DFT results

ZnTiN2 in P3m1; r²SCAN shifted to the HSE06 gap; n$_∞$ 3.03; high-frequency dielectric constant ε$_∞$ 9.16; real refractive index (589 nm) 3.41; long-wavelength birefringence 0.289; birefringence (λ = 589 nm) 0.480; E$_{onset}$ (direct absorption, α = 1/μm) 2.49 eV
Fe6IrGe in R-3m; DFT (r2SCAN); electric field gradient V$_{zz}$ at Ge 0.93 ×10²¹ V/m²; EFG asymmetry parameter η at the Ge site 0.00; unsigned quadrupole coupling constant (QCC) of Ge 4.42 MHz; highest zero-field quadrupole resonance frequency of the Ge nuclei 0.737 MHz